DFT results

* an isolated pair of neutral C and La atoms, lowest electronic state found, positive if the La end is positive: scalar-relativistic r²SCAN dipole moment with the atoms 1.6 Å apart 6.23 D
* gas-phase reaction BMe2(Me-amd) → BMe2 + Me-amd, Me-amd: N,N'-dimethylacetamidinato: ωB97M(2)//PBE0-D3(BJ) (remark: not checked against measurements) bond dissociation enthalpy (BDE) at 298 K 506.9 kJ mol⁻¹
* amorphous Ga-Zn mixed oxide with a molar Ga-to-Zn ratio of 1:2, O atom (bonded to 3 Ga; 4.00 Å from the defect) at interstitial H (charge +1; as a hydroxyl; nearest metals Ga at 2.4 Å, Zn at 2.4 Å, Zn at 2.4 Å, Zn at 2.7 Å and Zn at 2.9 Å): DFT-r2SCAN (remark: not checked against measurements; a learned potential made the glass; includes a lasting rearrangement of the glass; without the cell's charged background, about 0.2 eV higher per unit of positive charge; with the core hole its sign may differ) O 1s binding energy shift in the initial-state approximation, relative to the O mean in the pristine film -0.03 eV, change in the atom's initial-state O 1s binding energy on introducing the defect -0.01 eV
* bixbyite In₂O₃ (Ia3̄, cubic), point defect Cᵢ: DD-RSH-CAM (remark: this charge state isn't settled) nearest-neighbour distance d_NN of C (neighbour: O), charge +4 1.26 Å, nearest-neighbour distance d_NN of C (neighbour: O), charge +2 1.27 Å
* beta-Si3N4 (P63/m), C on N's site next to interstitial H, charge 0, on the N site with 3 Si at 1.73 to 1.74 Å: DFT-r2SCAN Bader charge of one Si atom 1.9 Å from the defect center 3.03 e, Si Bader charge (mean of 2 atoms, 2.0 Å from defect centre) 3.02 e, N Bader charge (mean of 2 atoms, 2.6 Å from defect centre) -2.31 e, N Bader charge (mean of 2 atoms, 2.7 Å from defect centre) -2.31 e, Bader charge of one Si atom 2.9 Å from the defect center 3.08 e, N Bader charge (mean of 2 atoms, 3.0 Å from defect centre) -2.32 e
* Ga₂O₃ (C2/m, monoclinic), β-gallia-type structure, axes b < c < a, β = 104°, in biaxial tension in (100), equal strains in the plane, free along its normal: DFT-r2SCAN Ga-O bond length (most elongated bond) under a biaxial strain of 0% 2.078 Å, Ga-O bond length (most elongated bond) under a biaxial strain of 0.8% 2.093 Å, Ga-O bond length (most elongated bond) under a biaxial strain of 2% 2.116 Å, Ga-O bond length (most elongated bond) under a biaxial strain of 4% 2.159 Å, Ga-O bond length (most elongated bond) under a biaxial strain of 6% 2.207 Å
* Au (Fm3̄m, cubic), free-standing wire, 1.52 nm across and running along [110],, 30 atoms per repeat: DFT-r2SCAN mean relative bond-length change Δd/d_0 on relaxing the ideal bulk-truncated structure -0.6 %, maximum wire width measured from nucleus to nucleus 14.0 Å
* low-density amorphous structure of InGaZnO₄ at 5.24 grams per cubic centimetre, O atom (bonded to 1 In, 1 Ga and 1 Zn; 3.80 Å from the defect) at an O vacancy holding two H (charge +2; as one H on metal and a hydroxyl; the missing O was bonded to 2 In and 2 Zn; nearest metals Zn at 1.9 Å, Zn at 2.0 Å, In at 2.3 Å, In at 2.7 Å and Ga at 3.5 Å): LAK on r²SCAN geometries (remark: such values missed their lab check; a learned potential made the glass) ¹⁷O C_Q 5.21 MHz
* reaction Ru(MeCp)2(g) + 5 chd(g) → Ru(s) + 5 C6H6(g) + 6 C2H4(g), chd: 1,3-cyclohexadiene: r²SCAN+rVV10//rev-vdW-DF2 (remark: this method missed its lab check, putting depositions too far uphill) reaction energy (electronic) 0.61 eV, reaction Gibbs energy at 200 °C with all gaseous species at partial pressures of 1 bar -3.46 eV, reaction Gibbs energy at 300 °C with all gaseous species at partial pressures of 1 bar -4.22 eV, reaction Gibbs energy at 400 °C with all gaseous species at partial pressures of 1 bar -4.99 eV
* gas-phase dissociative electron attachment e⁻ + CoMe(CO)2 → Co(CO)2 + CH3⁻: B2GP-PLYP-D3(BJ)//ωB97X-D3(BJ) (remark: not checked against measurements; the double hybrid and the other functionals disagree; spin-contaminated) thermochemical threshold at 0 K 0.98 eV
* low-cristobalite SiO₂ (101) facet carrying trimethylsilyloxy groups at 2.4/nm² and OH at 2.4/nm², surface Si atom (bonded to 4 O; 4.3 Å below the surface's top heavy atom; one of 4 alike): PBEsol ΔSCF on r²SCAN+rVV10 geometries (remark: its lab check passed, but had no case like this; one of several forms of this termination) E_B(Si 2p3/2) (E_vac = 0, calibrated to one experimental line) 107.48 eV, E_B(Si 2p3/2) − E_B(substrate Si 2p3/2) -0.11 eV
* interstitial nitrogen just below the silicon-terminated (021) surface of ZrSi₂, axes c < a < b, 1.6 N atoms/nm², most stable site 2.58 to 5.16 Å deep: rev-vdW-DF2 N height above the topmost atoms of the clean surface -3.95 Å, shortest d(N–Si) 1.73 Å, shortest d(N–Zr) 2.13 Å, partial charge on N from Bader analysis -2.05 e
* OH-terminated m-HfO₂(1̄11) (terminal OH: 2.3 nm⁻², bridging OH: 2.3 nm⁻²), surface O atom (bonded to Hf, and to Hf of the adsorbate; accepting an H bond from O; level with the adsorbate-free surface's top heavy atom) beside the adsorbed product of the step O-H* + Hf(OMe)4 → O-Hf(OMe)3* + MeOH, coverage 0.76 per nm²: PBEsol ΔSCF on r²SCAN+rVV10 geometries (remark: its lab check passed, but had no case like this; the product may have lower forms) O 1s XPS peak position on a binding-energy scale zeroed at the adsorbate-free surface's vacuum level and calibrated with one measured line 535.16 eV, E_B(O 1s) − E_B(substrate O 1s) -0.19 eV
* gas-phase dissociation nPrCOOH → CH3CH2CHC(O)OH + H, parent molecule: butyric acid: CCSD(T)//ωB97X-D3(BJ) (remark: not checked against measurements) ΔE_diss(0 K) 4.00 eV
* GaN, point defect Sb_Ga, in its lowest form at each charge: DD-r²SCAN (remark: not checked against measurements) (1+/0) level relative to the valence band maximum 3.02 eV, rate of change with pressure of E_T − E_V for the (+1/0) level 13 meV/GPa, d(E_C − E_T)/dp, +1/0 level 25 meV/GPa
* magnesium- and niobium-codoped wurtzite GaN, with 33.3% and 16.7% of cation sites occupied, respectively, stress-free, one quasi-random Ga24Mg16Nb8N48 cell, single domain: DFT (LDA) (remark: not checked against measurements) piezoelectric stress coefficient e33 2.02 C/m2, piezoelectric stress coefficient e31 -0.47 C/m2, piezoelectric stress coefficient e15 -0.23 C/m2, effective thin-film piezoelectric coefficient e31,f -1.58 C/m2
* hexagonal BN, point defect Mnᵢ: r²SCAN+rVV10 (remark: a lower state may be missing) number of singly occupied orbitals in the +2 charge state 5, number of singly occupied orbitals in the +1 charge state 4, number of singly occupied orbitals in the 0 charge state 3, number of singly occupied orbitals in the -1 charge state 2, μ_Mn in the PAW sphere at defect charge state q = +2 4.42 μB, μ_Mn in the PAW sphere at defect charge state q = +1 3.71 μB
* reaction Mo((CH3)3CN)2(N(CH3)2)2* + O* → Mo(CH3C(CH2)(CH3)N)((CH3)3CN)(N(CH3)2)2* + OH* on Mo(110) precovered with 4.6 O per nm², 1.75 nm² cell: RPBE//rev-vdW-DF2 (remark: the clean surface's cell may differ in width) transition-state destabilization relative to the clean surface, both energies referenced to the gas (positive = less stable) 1.73 eV
* pristine MgO(100), surface O atom (bonded to 5 Mg, and to O of the adsorbate; 0.1 Å below the adsorbate-free surface's top heavy atom) beside adsorbed atomic O, coverage 0.71 per nm²: r²SCAN on r²SCAN+rVV10 geometries (remark: less sure, as electrons probably drifted into a level that the hole pulls down) net Bader charge of the core-ionized oxygen atom, core-hole charge included -0.57 e
* diamond cubic Si (Fd-3m), C migration by the vacancy mechanism, path: the lowest for long-range travel, on Si's site, paired with a vacancy of Si, charge 0: DFT-HSE06 (remark: a change of spin could lower the barrier; a rival form or path lies close; the same calculation in r2SCAN missed its lab check) migration volume (positive if pressure raises the barrier) 3.0 Å^3, strain derivative of the migration barrier for biaxial strain in the (001) plane (tensile positive), minimum over orientations -138 meV/%, maximum ∂E_m/∂ε_biax over orientations, (001) plane, tensile strain positive 51 meV/%, (∂E_m/∂ε)_min over orientations, uniaxial stress along [110], tension positive -153 meV/%, maximum strain derivative of the migration barrier over orientations, uniaxial stress along [110] (tensile strain positive) 43 meV/%
* an isolated pair of neutral Tc and W atoms, lowest electronic state found, the interaction energy over the bare nuclei's repulsion: scalar-relativistic r²SCAN (remark: not checked against measurements) φ(r = 0.35 Å) 0.0810, φ(r = 0.4 Å) 0.0634, φ(r = 0.45 Å) 0.0497, φ(r = 0.5 Å) 0.0388, φ(r = 0.6 Å) 0.0247, φ(r = 0.7 Å) 0.0164
* AlN with 8.33% cation-site La doping in the layered-hexagonal (h-BN-type) phase, layers held planar, clamped to the wurtzite phase's (0001) plane at -2% biaxial strain, one quasi-random Al44La4N48 cell: r²SCAN+rVV10 (remark: not checked against measurements) unit-cell parameter a 3.116 Å, lattice constant c 5.240 Å
* gaseous MoO2(NH2)2, name: diamidodioxomolybdenum: ωB97M-V//ωB97X-D3(BJ) change in cation energy upon geometry optimization from the neutral structure -0.25 eV
* W (Pm-3n), interstitial O, most stable site, O next to 5 W, O taken from H2O with release of H2: PBEsol on rescaled r²SCAN geometries (remark: the same calculation in r2SCAN missed its lab check on heats of solution) heat of solution without zero-point correction 2.04 eV, solution energy with zero-point vibrational energy (ZPVE) evaluated at the r2SCAN level 1.85 eV
* gas-phase DEA channel CF₃CF=CHF + e⁻ → CHFCFCF₂⁻ + F, parent molecule: (Z)-1,2,3,3,3-pentafluoropropene: PBE0-D3(BJ)//ωB97X-D3(BJ) (remark: not checked against measurements) thermochemical threshold at 0 K 3.70 eV
* adlayer of atomic P on Ni-terminated δ-Ni₂Si(100) (axes b < a < c), 1.05 nm² cell: RPBE//rev-vdW-DF2 (remark: not checked against measurements) mean reaction energy per adsorbate for forming the adlayer from PH₃(g) and H₂(g), at 15.3 nm⁻² -0.16 eV
* rock-salt MgO with 4 Be for Mg in 16 formula units, one quasi-random cell, (001) film at +1% biaxial strain, space group P1, pseudocubic axes a ≤ b: r²SCAN+rVV10 (remark: not checked against measurements; includes local shifts around the defects) mean Mg polar displacement ⟨u_a⟩ 0.051 Å, avg. Mg polar shift ∥ b 0.055 Å, mean Mg polar displacement along the c axis 0.068 Å, ionic polarization P_ion (nominal charges) 52.5 μC/cm2
* Si dangling bond (back-bonded to two Ge and one Si) near the HfO₂/SiO₂/Si₀.₇₅Ge₀.₂₅(001) interface with Si₀.₇₅Ge₀.₂₅ strained to Si, 0.6 Å into the Si0.75Ge0.25 from interface 4, the lower (001) face of Si0.75Ge0.25 against SiO2, total charge 0, reaction: Si-H + HF → Si-F + H2: DFT-r2SCAN (remark: one path at one site in one model; not checked against measurements) energy of the initial state with respect to a lone neutral passivated site and a free HF molecule -0.17 eV, energy of the transition state with respect to a lone neutral passivated site and a free HF molecule 1.47 eV, E(separated products) − E(separated reactants) -0.84 eV
* gaseous PFCl, name: chlorofluorophosphorus: binary-encounter-Bethe (BEB) theory on Hartree-Fock orbitals with an ωB97M-V threshold (remark: not checked against measurements) electron-impact ionisation rate coefficient for Maxwellian electrons at kT = 2 eV 2e-16 m³/s, electron-impact ionisation rate coefficient for Maxwellian electrons at kT = 3 eV 1.4e-15 m³/s, electron-impact ionisation rate coefficient for Maxwellian electrons at kT = 5 eV 9e-15 m³/s, electron-impact ionisation rate coefficient for Maxwellian electrons at kT = 10 eV 4.6e-14 m³/s
* sapphire (Al₂O₃), point defect C_O, charge 0, spin 1, about C2 symmetry, nucleus: O with 4 Al at 1.86 to 1.98 Å, 2.74 Å from the atom with the most spin, mean of 2 alike: DFT-HSE06 atomic p spin population ρ_p (PAW sphere) 0.028 electrons
* amorphous Ga-Zn mixed oxide with a molar Ga-to-Zn ratio of 1:5, O atom (neighbours Ga at 1.85 Å (which has 4 O), Zn at 1.90 Å (4 O), Zn at 1.92 Å (3 O); 2.45 Å from the defect) at interstitial H (charge 0; as H on metal; nearest metals Zn at 1.6 Å, Zn at 1.7 Å, Zn at 2.6 Å, Zn at 2.7 Å and Ga at 3.3 Å): DFT-r2SCAN (remark: a learned potential made the glass; the structure isn't a minimum in HSE06; this form is never the stable one in HSE06) s-projected atomic spin population (PAW sphere) 0.002 electrons, p-electron spin moment of the atom within its PAW sphere 0.068 electrons
* the gas-phase ion-pair formation e⁻ + AlMe2(NSi2H6) → AlMe(NSi2H6)⁺ (rearranged) + CH3⁻ + e⁻: r²SCAN-D4//ωB97X-D3(BJ) (remark: not checked against measurements) thermochemical threshold at 0 K 9.63 eV